{"formula": "sodium tin tungsten oxide Na2SnWO6", "sg": "R-3, no. 148", "case": "biaxial ε∥ = +1.5%, (0001) plane", "xc": "PET-OMAD-S (machine-learned potential)", "volume [Å3/atom]": 12.0}